Computed values

compound & method & d$_{NN}$(Au) at the step foot [angstrom] & Bader charge at the step's foot [e] & absolute Hirshfeld spin magnetic moment at the base of the step [μB] \\
\hline
Ag monomer at a close-packed step on Au(100) & r²SCAN+rVV10 & 2.74 & 0.27 & 0.00 \\